DFT results

At the optB86b-vdW on r2SCAN geometries level, Mn diffusing by the vacancy mechanism in titanium silicon carbide (Ti₃SiC₂) (P6₃/mmc, hexagonal) (substitutional on the Si site, paired with V_Si) shows a magnetic moment of Mn (at the transition state) of 2.60 μB.